First-principles data

Within rev-vdW-DF2, Hf4Fe4Ir2Rh2Al3In (Fmm2) (remark: doubtful: it includes the strain energy of another functional's geometry) is found to have a ΔH_mix relative to Hf2Fe2IrRhAl2 (P-4m2) and Hf2Fe2IrRhIn2 (P-4m2) of 4.480 meV atom⁻¹.